[transition-state theory on rev-vdW-DF2//r2SCAN+rVV10] SiO2(101) surface (α-cristobalite) bearing 4.9 OH/nm² as single silanols, reaction O-Ni(C5H5)* + NH3 → O-Ni(NH2)* + CpH (co-reactant's ligand exchange; following O-H* + NiCp2 → O-Ni(C5H5)* + CpH; the grafted Ni is bonded to one O of the surface), 1.63 nm² surface cell (remark: r2SCAN+rVV10 missed its lab check on barriers; the products lie above the transition state): log₁₀ of the rate of crossing the barrier from the gas, per free site, in s⁻¹, at p = 1 Torr and T = 100 °C = -14.6, log₁₀ of the rate of crossing the barrier from the gas, per free site, in s⁻¹, at p = 1 Torr and T = 200 °C = -11.1, log₁₀ of the rate of crossing the barrier from the gas, per free site, in s⁻¹, at p = 1 Torr and T = 300 °C = -8.8, log₁₀ of the rate of crossing the barrier from the gas, per free site, in s⁻¹, at p = 1 Torr and T = 400 °C = -7.2, base-10 logarithm of the rate constant (s⁻¹) at 100 °C, with the adsorbed state as the initial state = -14.4, base-10 logarithm of the rate constant (s⁻¹) at 200 °C, with the adsorbed state as the initial state = -8.7